Computed values

compound, symmetry, functional, median optical transition energy [eV], relative energy (octahedral 1T polymorph taken as zero) [meV atom⁻¹]
SnSe₂, No. 227, rVV10, 3.384, 14.31